| Formula | Symmetry | Theory | Average volume per atom [Å³ per atom] |
|---|---|---|---|
| Ca6HfSe8 | No. 225 | MACE-MPA-0 (machine-learned potential) | 28 |